Q: What does LAK give for MnP-type PtGe (r2SCAN-optimized geometry with lattice parameters b < a < c)?
A: The specific Sharvin conductance, (001) plane is 0.381 ×10¹⁵ S/m², the specific Sharvin conductance, (100) plane is 0.389 ×10¹⁵ S/m², the specific Sharvin conductance, (010) plane is 0.425 ×10¹⁵ S/m², the specific Sharvin conductance, (110) plane is 0.426 ×10¹⁵ S/m², the specific Sharvin conductance, (101) plane is 0.405 ×10¹⁵ S/m² and the specific Sharvin conductance, (011) plane is 0.423 ×10¹⁵ S/m².

Q: What does r2SCAN + SOC give for Li2La2Si3 (space group Cmcm) (r2SCAN structure, axes a < c < b)?
A: The specific Sharvin conductance, (001) plane is 0.102 ×10¹⁵ S/m², the specific Sharvin conductance, (100) plane is 0.0981 ×10¹⁵ S/m², the specific Sharvin conductance, (010) plane is 0.0568 ×10¹⁵ S/m², the specific Sharvin conductance, (110) plane is 0.0974 ×10¹⁵ S/m², the specific Sharvin conductance, (101) plane is 0.100 ×10¹⁵ S/m² and the specific Sharvin conductance, (011) plane is 0.0983 ×10¹⁵ S/m².

Q: What does DFT-PBEsol give for Y3Rh2Si3 (space group Cmcm) (relaxed using the r2SCAN functional, a the shortest axis and c the longest)?
A: The specific Sharvin conductance, (111) plane is 0.322 ×10¹⁵ S/m².

Task: estimate the r2SCAN + SOC result for HfNiGe (space group Pnma) (r2SCAN-optimized geometry with lattice parameters b < a < c).
Answer: specific Sharvin conductance, (111) plane 0.0695 ×10¹⁵ S/m²

Task: estimate the DFT-r2SCAN result for V2B3 (space group Cmcm) (r2SCAN structure, axes c < a < b).
Answer: specific Sharvin conductance, (111) plane 0.767 ×10¹⁵ S/m²

Task: estimate the DFT-PBEsol result for ZrAu4 (space group Pnma) (r2SCAN-optimized geometry with lattice parameters b < a < c).
Answer: specific Sharvin conductance, (001) plane 0.315 ×10¹⁵ S/m², specific Sharvin conductance, (100) plane 0.329 ×10¹⁵ S/m², specific Sharvin conductance, (010) plane 0.423 ×10¹⁵ S/m², specific Sharvin conductance, (110) plane 0.388 ×10¹⁵ S/m², specific Sharvin conductance, (101) plane 0.325 ×10¹⁵ S/m² and specific Sharvin conductance, (011) plane 0.410 ×10¹⁵ S/m²

Q: What does DFT-PBEsol give for Y5Pt3 (space group P63/mcm) (r2SCAN-optimized geometry)?
A: The specific Sharvin conductance, (0001) plane is 0.483 ×10¹⁵ S/m², the specific Sharvin conductance, (10-10) plane is 0.281 ×10¹⁵ S/m², the specific Sharvin conductance, (11-20) plane is 0.280 ×10¹⁵ S/m² and the specific Sharvin conductance, (10-11) plane is 0.418 ×10¹⁵ S/m².

Task: estimate the DFT-r2SCAN result for MgCu2-type SrPt2 (r2SCAN-optimized geometry).
Answer: specific Sharvin conductance, (001) plane 0.589 ×10¹⁵ S/m², specific Sharvin conductance, (110) plane 0.602 ×10¹⁵ S/m² and specific Sharvin conductance, (111) plane 0.576 ×10¹⁵ S/m²

Q: What does DFT-PBEsol give for Mg2Ir5GeB2 (space group P4/mbm) (r2SCAN-optimized geometry)?
A: The specific Sharvin conductance, (001) plane is 0.370 ×10¹⁵ S/m², the specific Sharvin conductance, (100) plane is 0.223 ×10¹⁵ S/m², the specific Sharvin conductance, (110) plane is 0.212 ×10¹⁵ S/m², the specific Sharvin conductance, (101) plane is 0.360 ×10¹⁵ S/m² and the specific Sharvin conductance, (111) plane is 0.352 ×10¹⁵ S/m².

Task: estimate the DFT-HSE06 result for TiP-type HfP (r2SCAN-optimized geometry).
Answer: specific Sharvin conductance, (0001) plane 0.224 ×10¹⁵ S/m², specific Sharvin conductance, (10-10) plane 0.308 ×10¹⁵ S/m², specific Sharvin conductance, (11-20) plane 0.313 ×10¹⁵ S/m² and specific Sharvin conductance, (10-11) plane 0.303 ×10¹⁵ S/m²

Q: What does DFT-r2SCAN give for RbAu3Ga2 (space group Pnma) (r2SCAN-optimized geometry with lattice parameters b < c < a)?
A: The specific Sharvin conductance, (111) plane is 0.267 ×10¹⁵ S/m².

Task: estimate the DFT-PBEsol result for CaCd2 (space group Imma) (relaxed using the r2SCAN functional, a the shortest axis and c the longest).
Answer: specific Sharvin conductance, (001) plane 0.519 ×10¹⁵ S/m², specific Sharvin conductance, (100) plane 0.491 ×10¹⁵ S/m², specific Sharvin conductance, (010) plane 0.546 ×10¹⁵ S/m², specific Sharvin conductance, (110) plane 0.518 ×10¹⁵ S/m², specific Sharvin conductance, (101) plane 0.515 ×10¹⁵ S/m² and specific Sharvin conductance, (011) plane 0.542 ×10¹⁵ S/m²

Task: estimate the r2SCAN + SOC result for Ca2Cu2Ga (space group Immm) (relaxed using the r2SCAN functional, a the shortest axis and c the longest).
Answer: specific Sharvin conductance, (001) plane 0.222 ×10¹⁵ S/m², specific Sharvin conductance, (100) plane 0.557 ×10¹⁵ S/m², specific Sharvin conductance, (010) plane 0.439 ×10¹⁵ S/m², specific Sharvin conductance, (110) plane 0.563 ×10¹⁵ S/m², specific Sharvin conductance, (101) plane 0.532 ×10¹⁵ S/m² and specific Sharvin conductance, (011) plane 0.393 ×10¹⁵ S/m²

Q: What does DFT-PBEsol give for ZrPdGe (space group Pnma) (r2SCAN structure, axes b < a < c) (remark: its Fermi surface is small, so slight doping could change this greatly)?
A: The specific Sharvin conductance, (001) plane is 0.0416 ×10¹⁵ S/m², the specific Sharvin conductance, (100) plane is 0.0411 ×10¹⁵ S/m², the specific Sharvin conductance, (010) plane is 0.0556 ×10¹⁵ S/m², the specific Sharvin conductance, (110) plane is 0.0541 ×10¹⁵ S/m², the specific Sharvin conductance, (101) plane is 0.0418 ×10¹⁵ S/m² and the specific Sharvin conductance, (011) plane is 0.0534 ×10¹⁵ S/m².

Task: estimate the r2SCAN + SOC result for SrPd2Si2 (space group I4/mmm) (r2SCAN structure).
Answer: specific Sharvin conductance, (001) plane 0.609 ×10¹⁵ S/m², specific Sharvin conductance, (100) plane 0.688 ×10¹⁵ S/m², specific Sharvin conductance, (110) plane 0.666 ×10¹⁵ S/m², specific Sharvin conductance, (101) plane 0.691 ×10¹⁵ S/m² and specific Sharvin conductance, (111) plane 0.680 ×10¹⁵ S/m²

Task: estimate the DFT-HSE06 result for WRh3 (space group P63/mmc) (r2SCAN-optimized geometry).
Answer: specific Sharvin conductance, (0001) plane 0.757 ×10¹⁵ S/m², specific Sharvin conductance, (10-10) plane 0.580 ×10¹⁵ S/m², specific Sharvin conductance, (11-20) plane 0.571 ×10¹⁵ S/m² and specific Sharvin conductance, (10-11) plane 0.742 ×10¹⁵ S/m²

Q: What does r2SCAN + SOC give for W2OsB2 (space group Pnnm) (r2SCAN-relaxed structure, c < a < b)?
A: The specific Sharvin conductance, (111) plane is 0.537 ×10¹⁵ S/m².

Q: What does LAK give for NaAlSi (space group P4/nmm) (r2SCAN-optimized geometry)?
A: The specific Sharvin conductance, (001) plane is 0.0141 ×10¹⁵ S/m², the specific Sharvin conductance, (100) plane is 0.0769 ×10¹⁵ S/m², the specific Sharvin conductance, (110) plane is 0.0865 ×10¹⁵ S/m², the specific Sharvin conductance, (101) plane is 0.0687 ×10¹⁵ S/m² and the specific Sharvin conductance, (111) plane is 0.0806 ×10¹⁵ S/m².

Q: What does TASK give for L12 PdCu3 (remark: not checked against measurements)?
A: The specific Sharvin conductance, (001) plane is 0.888 ×10¹⁵ S/m², the specific Sharvin conductance, (110) plane is 0.960 ×10¹⁵ S/m², the specific Sharvin conductance, (111) plane is 0.930 ×10¹⁵ S/m² and the mean ballistic G/A, averaged over all planes is 0.928 ×10¹⁵ S/m².

Q: What does LAK give for CrB-type SrGe (space group Cmcm) (r2SCAN structure, axes c < a < b)?
A: The specific Sharvin conductance, (111) plane is 0.182 ×10¹⁵ S/m².

Q: What does r2SCAN + SOC give for Rh2As (space group Fm-3m) (remark: not checked against measurements)?
A: The specific Sharvin conductance, (001) plane is 0.746 ×10¹⁵ S/m², the specific Sharvin conductance, (110) plane is 0.708 ×10¹⁵ S/m², the specific Sharvin conductance, (111) plane is 0.721 ×10¹⁵ S/m² and the mean ballistic G/A, averaged over all planes is 0.722 ×10¹⁵ S/m².

Q: What does r2SCAN + SOC give for LiCaGe2 (space group Pnma) (r2SCAN-optimized geometry with lattice parameters b < a < c)?
A: The specific Sharvin conductance, (001) plane is 0.183 ×10¹⁵ S/m², the specific Sharvin conductance, (100) plane is 0.200 ×10¹⁵ S/m², the specific Sharvin conductance, (010) plane is 0.335 ×10¹⁵ S/m², the specific Sharvin conductance, (110) plane is 0.332 ×10¹⁵ S/m², the specific Sharvin conductance, (101) plane is 0.191 ×10¹⁵ S/m² and the specific Sharvin conductance, (011) plane is 0.325 ×10¹⁵ S/m².

Q: What does r2SCAN + SOC give for CaPd2P2 (space group I4/mmm) (r2SCAN-optimized geometry)?
A: The specific Sharvin conductance, (001) plane is 0.655 ×10¹⁵ S/m², the specific Sharvin conductance, (100) plane is 0.485 ×10¹⁵ S/m², the specific Sharvin conductance, (110) plane is 0.497 ×10¹⁵ S/m², the specific Sharvin conductance, (101) plane is 0.532 ×10¹⁵ S/m² and the specific Sharvin conductance, (111) plane is 0.512 ×10¹⁵ S/m².

Task: estimate the DFT-PBEsol result for TlCu4Se3 (space group P4/mmm) (r2SCAN-optimized geometry).
Answer: specific Sharvin conductance, (001) plane 0.116 ×10¹⁵ S/m², specific Sharvin conductance, (100) plane 0.297 ×10¹⁵ S/m², specific Sharvin conductance, (110) plane 0.295 ×10¹⁵ S/m², specific Sharvin conductance, (101) plane 0.283 ×10¹⁵ S/m² and specific Sharvin conductance, (111) plane 0.287 ×10¹⁵ S/m²

Task: estimate the DFT-PBEsol result for PtPb3Bi (space group P42/mnm) (r2SCAN structure) (remark: without dispersion, so weakly bound layers or chains may lie too far apart).
Answer: specific Sharvin conductance, (001) plane 0.433 ×10¹⁵ S/m², specific Sharvin conductance, (100) plane 0.287 ×10¹⁵ S/m², specific Sharvin conductance, (110) plane 0.284 ×10¹⁵ S/m², specific Sharvin conductance, (101) plane 0.424 ×10¹⁵ S/m² and specific Sharvin conductance, (111) plane 0.413 ×10¹⁵ S/m²

Task: estimate the DFT-r2SCAN result for Zr2TlC (space group P63/mmc) (r2SCAN-optimized geometry).
Answer: specific Sharvin conductance, (0001) plane 0.146 ×10¹⁵ S/m², specific Sharvin conductance, (10-10) plane 0.423 ×10¹⁵ S/m², specific Sharvin conductance, (11-20) plane 0.405 ×10¹⁵ S/m² and specific Sharvin conductance, (10-11) plane 0.416 ×10¹⁵ S/m²

Task: estimate the LAK result for Pd2As (space group Cmc21) (r²SCAN geometry, a < c < b setting).
Answer: specific Sharvin conductance, (111) plane 0.297 ×10¹⁵ S/m²

Q: What does r2SCAN + SOC give for CaPdIn (space group Pnma) (r2SCAN-optimized geometry with lattice parameters b < a < c)?
A: The specific Sharvin conductance, (111) plane is 0.509 ×10¹⁵ S/m².

Task: estimate the r2SCAN + SOC result for D019 MoRh3 (space group P63/mmc) (remark: not checked against measurements).
Answer: specific Sharvin conductance, (0001) plane 0.847 ×10¹⁵ S/m², specific Sharvin conductance, (10-10) plane 0.740 ×10¹⁵ S/m², specific Sharvin conductance, (11-20) plane 0.745 ×10¹⁵ S/m², specific Sharvin conductance, (10-11) plane 0.870 ×10¹⁵ S/m² and mean ballistic G/A, averaged over all planes 0.823 ×10¹⁵ S/m²

Q: What does DFT-r2SCAN give for TiGeSb (space group P4/nmm) (r2SCAN-optimized geometry)?
A: The specific Sharvin conductance, (001) plane is 0.250 ×10¹⁵ S/m², the specific Sharvin conductance, (100) plane is 0.563 ×10¹⁵ S/m², the specific Sharvin conductance, (110) plane is 0.482 ×10¹⁵ S/m², the specific Sharvin conductance, (101) plane is 0.519 ×10¹⁵ S/m² and the specific Sharvin conductance, (111) plane is 0.472 ×10¹⁵ S/m².

Q: What does DFT-HSE06 give for Y5Ir3 (space group P63/mcm) (r2SCAN-optimized geometry) (remark: the structure isn't fully relaxed)?
A: The specific Sharvin conductance, (0001) plane is 0.258 ×10¹⁵ S/m², the specific Sharvin conductance, (10-10) plane is 0.221 ×10¹⁵ S/m², the specific Sharvin conductance, (11-20) plane is 0.221 ×10¹⁵ S/m² and the specific Sharvin conductance, (10-11) plane is 0.247 ×10¹⁵ S/m².

Task: estimate the LAK result for D022-TiGa3 (remark: not checked against measurements).
Answer: specific Sharvin conductance, (001) plane 0.494 ×10¹⁵ S/m², specific Sharvin conductance, (100) plane 0.546 ×10¹⁵ S/m², specific Sharvin conductance, (110) plane 0.498 ×10¹⁵ S/m², specific Sharvin conductance, (101) plane 0.546 ×10¹⁵ S/m², specific Sharvin conductance, (111) plane 0.503 ×10¹⁵ S/m² and mean ballistic G/A, averaged over all planes 0.522 ×10¹⁵ S/m²